DFT results

cubic boron nitride (BN) (No. 216), silicon substituting for boron neighboring a boron vacancy defect (SiB–VB), charge state -1, total spin 1/2, point group approx. Cs; hybrid DFT (HSE06); net spin magnetization summed over all B sites: -0.02 electrons; net spin magnetization summed over all N sites: 1.01 electrons; net spin magnetization summed over all Si sites: 0.00 electrons